ScLa₂Y [P4/mmm, #123] by hybrid DFT (HSE06) (remark: without LO-TO splitting) -> highest Γ-point phonon frequency 160 cm-1
In₄AlAs₃Sb₂ [Imm2, #44] by DFT (r2SCAN) -> atomic volume 29.9 Å³/atom
W₃Fe₅ [P4/mmm, #123], at 1.5 GPa by DFT (LDA) -> mean density of states in a window of roughly ±0.2 eV centred on EF 1.037 states/eV per atom, spin polarization ratio near the Fermi energy -6.52 %, maximum spin magnetic moment on a single atom 1.719 Bohr magnetons
KGaSnS₄ [I4̄, #82] by DFT-PBEsol (remark: without LO-TO splitting) -> highest Γ-point phonon frequency 362 cm-1
NbSbP₂O₁₀ [P4mm, #99], under biaxial strain of -0.8% in the (001) plane by DFT (r2SCAN) -> theoretical bandgap energy 2.34 eV
TiFeCoSi [F4̄3m, #216], under biaxial strain of +1.5% in the (001) plane by MACE-MPA-0 (machine-learned potential) -> atomic volume 11.6 Å³/atom
NbSb₄ [C2/c, #15] by DFT (r2SCAN) -> ΔHf 0.01 eV per atom
BaCaZnTe₃ [Cmcm, #63] by TM -> theoretical Eg^dir 1.615 eV